compound & space group & case & functional & result \\
\hline
Ta-Pt-Al compound Ta$_2$PtAl$_3$ & P6$_3$/mmc & using the Ta$_2$NiAl$_3$ cell parameters & HSE06 hybrid DFT & calculated electronic band gap 0.00 eV \\
ZrTiHfS6 & Cm & - & BEEF-vdW & cell volume per atom 23.4 Å³ per atom \\